{"compound": "S substituting for Si at the (211) twin boundary in C11b WSi2", "system": "substituting for Si 2.5 Å from the boundary plane, one solute atom per 0.85 nm²", "method": "DFT (r2SCAN)", "remark": "not checked against measurements", "solute segregation energy, referenced to a substitutional site in bulk WSi₂ (negative values favour segregation) [eV]": -0.45}